At the AFQMC on the volume (against r²SCAN) level, B1 scandium nitride shows a correction by AFQMC to the volume of -0.5 %.